- tetragonal MnIr(110) on top of rhombohedral InSe(0001): r²SCAN+rVV10 (remark: this method failed a lab check: work of separation) interface separation energy 1.24 J/m2